Calculated properties

Cs-Sn-Bi compound Cs<sub>2</sub>SnBi<sub>2</sub> in Ibam
functional: r2SCAN+rVV10
density: 5.46 g/cm³
cohesive energy: 2.45 eV/atom

SrRbCl3 in R-3, #148
functional: HSE06
magnetic moment: 0.0 μB/atom

LaVGe3 in P63/mmc
functional: PBEsol
formation energy: -0.6 eV/atom

strontium copper magnesium fluoride (Sr<sub>8</sub>Cu<sub>7</sub>MgF<sub>32</sub>) in Immm
functional: r2SCAN+U
remark: the magnetic order is undecided
magnetic moment: 0.0 μB/atom